Task: estimate the r2SCAN+D3(BJ) result for GaIBr in C2/m (remark: doubtful: the cell and its end members may not have kept one structure).
Answer: enthalpy of mixing ΔH_mix from the C2/m end members GaI2 and GaBr2 4.574 meV/atom